{"formula": "O vacancy near the interface of amorphous HfO2 on one-layer WSe2", "case": "3.5 Å into the amorphous HfO2 from interface 2, at a site bonded to 4 Hf", "xc": "HSE06+D3(BJ)", "remark": "one site in one model; one charge is only metastable; not converged with the cell's size; a lower structure may be missing; this method missed its lab check", "+2/+1 transition energy above the valence-band top of single-layer WSe2 [eV]": 2.39, "transition level below conduction band of monolayer WSe2 (+2/+1) [eV]": -0.64, "+2/+1 trap level above the valence band edge of amorphous HfO2 [eV]": 4.69, "E_c − E(+2/+1), amorphous HfO2 [eV]": 0.86}